DFT results

intermediate in the oxidative addition reaction W(CO)5 + GeH4 → WH(GeH3)(CO)5 in the gas phase, on the singlet surface, new bonds made with the old ones still present
functional: ωB97X-D3(BJ)
relative entropy at 298 K and 1 bar (vs. separated reactants): -133.9 J/(mol K)
sum of Hirshfeld charges on the atoms of the first reactant: -0.06 e

post-reactive complex for SnH(CH3)3 + AlH3 → SnH2(CH3)2 + AlH2(CH3) (ligand exchange, gas phase), S = 0
functional: ωB97X-D3(BJ)
relative entropy at 298 K and 1 bar (vs. separated reactants): -117.3 J/(mol K)
r(Sn–Al) for the extra bond linking the two reactants: 3.08 Å
Mayer bond order of the additional Sn–Al bond between the two reactants: 0.20
sum of Hirshfeld charges on the atoms of the first reactant: 0.07 e

reactant complex of the gas-phase ligand exchange Pt(CH3)2(cod) + AlH(CH3)2 → PtH(CH3)(cod) + Al(CH3)3, singlet; cod: 1,5-cyclooctadiene
functional: ωB97X-D3(BJ)
relative entropy at 298 K and 1 bar (vs. separated reactants): -191.7 J/(mol K)
r(Pt–Al) for the extra bond linking the two reactants: 2.71 Å
Mayer bond order of the additional Pt–Al bond between the two reactants: 0.29
sum of Hirshfeld charges on the atoms of the first reactant: 0.32 e

reactant complex of the gas-phase abstraction Cu(P(CH3)3)(acac) + CH3 → Cu(P(CH2)(CH3)2)(acac) + CH4, doublet; acac: acetylacetonate
functional: ωB97X-D3(BJ)
relative entropy at 298 K and 1 bar (vs. separated reactants): -146.2 J/(mol K)
r(Cu–C) for the extra bond linking the two reactants: 1.99 Å
Mayer bond order of the additional Cu–C bond between the two reactants: 0.89
sum of Hirshfeld charges on the atoms of the first reactant: 0.28 e
net spin population (α − β) on the first reactant moiety: 0.74

pre-reaction complex of the gas-phase protolysis ScBr2Cl + HCl → ScBrCl2 + HBr, S = 0
functional: ωB97X-D3(BJ)
relative entropy at 298 K and 1 bar (vs. separated reactants): -119.4 J/(mol K)
sum of Hirshfeld charges on the atoms of the first reactant: -0.27 e

the reactant complex of the gas-phase protolysis Ta(CH3)3Cl2 + CH3C(O)OH → Ta(CH3C(O)O)(CH3)2Cl2 + CH4, singlet
functional: ωB97X-D3(BJ)
relative entropy at 298 K and 1 bar (vs. separated reactants): -169.6 J/(mol K)
r(Cl–H) for the extra bond linking the two reactants: 2.13 Å
Mayer bond order of the additional Cl–H bond between the two reactants: 0.13
sum of Hirshfeld charges on the atoms of the first reactant: -0.15 e

post-reactive complex for ZrF4 + TiCl4 → ZrClF3 + TiCl3F (ligand exchange, gas phase), S = 0
functional: ωB97X-D3(BJ)
relative entropy at 298 K and 1 bar (vs. separated reactants): -142.7 J/(mol K)
r(F–Ti) for the extra bond linking the two reactants: 2.13 Å
Mayer bond order of the additional F–Ti bond between the two reactants: 0.31
sum of Hirshfeld charges on the atoms of the first reactant: -0.02 e

entrance-channel complex of the gas-phase Al(CH3)2Cl + SiH2I2 → Al(CH3)ClI + SiH2ICH3 exchange reaction, S = 0
functional: ωB97X-D3(BJ)
relative entropy at 298 K and 1 bar (vs. separated reactants): -163.6 J/(mol K)
sum of Hirshfeld charges on the atoms of the first reactant: -0.21 e

pre-reaction complex of the gas-phase protolysis MoO(OH)2Cl2 + H2O → MoO(OH)3Cl + HCl, S = 0
functional: ωB97X-D3(BJ)
relative entropy at 298 K and 1 bar (vs. separated reactants): -132.0 J/(mol K)
sum of Hirshfeld charges on the atoms of the first reactant: -0.13 e

reactant complex of the gas-phase protolysis Ta((CH3)3CN)(N(CH3)2)3 + N2H4 → Ta((CH3)3CN)(N(CH3)2)2(NH2NH) + HN(CH3)2, S = 0
functional: ωB97X-D3(BJ)
relative entropy at 298 K and 1 bar (vs. separated reactants): -166.5 J/(mol K)
sum of Hirshfeld charges on the atoms of the first reactant: -0.18 e

product complex of the gas-phase silylation Co(EtCp)2 + SiH4 → Co(EtCp)(SiH3) + EtCpH, doublet; EtCpH: 1-ethylcyclopentadiene
functional: ωB97X-D3(BJ)
relative entropy at 298 K and 1 bar (vs. separated reactants): -145.4 J/(mol K)
r(C–Si) for the extra bond linking the two reactants: 2.73 Å
Mayer bond order of the additional C–Si bond between the two reactants: 0.23
sum of Hirshfeld charges on the atoms of the first reactant: 0.10 e
net spin population (α − β) on the first reactant moiety: 1.05

entrance-channel complex of the gas-phase Zr(CH3)2Cl2 + Al(CH3)3 → Zr(CH3)3Cl + Al(CH3)2Cl exchange reaction, S = 0
functional: ωB97X-D3(BJ)
relative entropy at 298 K and 1 bar (vs. separated reactants): -216.7 J/(mol K)
r(Zr–Al) for the extra bond linking the two reactants: 2.66 Å
Mayer bond order of the additional Zr–Al bond between the two reactants: 0.27
r(Zr–C) for the extra bond linking the two reactants: 2.61 Å
Mayer bond order of the additional Zr–C bond between the two reactants: 0.36
r(C–Al) for the extra bond linking the two reactants: 2.02 Å

reactant complex of the gas-phase protolysis Ni(dmap)2 + CH3OH → Ni(CH3O)(dmap) + Hdmap, singlet; Hdmap: 1-dimethylamino-2-propanol, dmap: 1-dimethylamino-2-propoxide
functional: ωB97X-D3(BJ)
relative entropy at 298 K and 1 bar (vs. separated reactants): -155.5 J/(mol K)
sum of Hirshfeld charges on the atoms of the first reactant: 0.10 e

the reactant complex of the gas-phase abstraction SiH(N(CH3)2)3 + Cl → Si(N(CH3)2)3 + HCl, doublet
functional: ωB97X-D3(BJ)
relative entropy at 298 K and 1 bar (vs. separated reactants): -118.4 J/(mol K)
r(Si–Cl) for the extra bond linking the two reactants: 3.07 Å
Mayer bond order of the additional Si–Cl bond between the two reactants: 0.13
r(N–Cl) for the extra bond linking the two reactants: 2.41 Å
Mayer bond order of the additional N–Cl bond between the two reactants: 0.42
sum of Hirshfeld charges on the atoms of the first reactant: 0.27 e

ligand-exchange intermediate for MoO2I2(g) + BCl3(g) → MoO2ClI(g) + BCl2I(g), on the singlet surface, new bonds made with the old ones still present
functional: ωB97X-D3(BJ)
relative entropy at 298 K and 1 bar (vs. separated reactants): -159.2 J/(mol K)
sum of Hirshfeld charges on the atoms of the first reactant: 0.17 e

product complex of the gas-phase protolysis RhCp(CO)2 + CH3SH → Rh(CH3S)(CO)2 + CpH, S = 0
functional: ωB97X-D3(BJ)
relative entropy at 298 K and 1 bar (vs. separated reactants): -164.6 J/(mol K)
sum of Hirshfeld charges on the atoms of the first reactant: 0.19 e